1. bare Ge(001) slab with the (2×1) reconstruction, band of the Ge-H stretch of GeH bonded to three Ge (one mode per cell) at the reacting site after the step SiH3CH3(g) → SiH2CH3* + H* (at the two atoms of one dimer (bare Ge and bare Ge)), simulation cell of 2.6 nm²: GGA-PBEsol (remark: the product may have lower forms) mean internuclear distance r of the bonds taking part in the stretch 1.554 Å
2. copper (Fm-3m), solute element Au at the (100)-oriented free surface, surface: vicinal (9 -1 1) (no reconstruction), step-edge direction: [011], terrace width: 11.4 Å, coverage: 1 Au per 7.6 Å of step: r²SCAN+rVV10 on rescaled PBEsol geometries (remark: this method missed its lab check; the binding is too near zero to tell its sign) step-edge binding energy E$_{b}$ (most favourable terrace site to most favourable step site, positive for attraction to the step) 0.04 eV, step energy change Δβ per unit length (Au moved from terrace to step) -6 meV/Å, log10 of the step-to-terrace site occupancy ratio (most stable site of each, dilute Boltzmann estimate at 25 °C) 0.8, log10 of the step-to-terrace site occupancy ratio (most stable site of each, dilute Boltzmann estimate at 200 °C) 0.5, log10 of the step-to-terrace site occupancy ratio (most stable site of each, dilute Boltzmann estimate at 400 °C) 0.3